First-principles data

Ta4Ca5O15 [P321] was studied in DD-RSH-CAM with spin-orbit coupling, where its calculated electronic band gap equals 6.36 eV.
A (10-110) slab of Zr3Y2CN4 [R3m] was studied in r2SCAN meta-GGA (remark: on the second side of (1 0 −1 10), N next to Y, H to N and Y), where its r2SCAN E_act for NH3_ads dissociation equals 0.56 eV and its NH3 dissociation TS energy (r2SCAN) equals -0.23 eV.
Sr2BaIF5 [P4/nmm] was studied in r2SCAN meta-GGA, where its mean atomic volume equals 21.1 Å3/atom.
Within r²SCAN+rVV10, with faces that a learned potential relaxed and DFT didn't, Pd3K2Ge3 [P4/nmm] is found to have an energy of formation of a 5 nm nanocrystal based on surface slabs optimised with an ML potential instead of DFT of -0.274 eV atom⁻¹.